DFT results

InAl2N3 [Cm], neutral indium vacancy (V_In) (site 1 of 2), 36-site supercell | DFT-PBE | total spin magnetic moment of the cell 3.001 μ_B
Li2MnFeV2O8 [C2/m] | DFT-PBEsol (remark: doubtful) | ρ 3.927 g/cm3 | lattice constant b 5.701 Å | c-axis length 6.193 Å | average distance between Fe and its 6 nearest neighbours 2.077 Å
SnGe3Se2Te2 [P1], neutral fluorine interstitial (F_i), 32-site supercell | DFT-PBEsol | maximum atomic displacement in the host lattice 1.554 Å
half-Heusler ZrCoSb [F-43m], (110) slab, slab thickness = 4.3 Å | DFT-r2SCAN | ionization potential 3.89 eV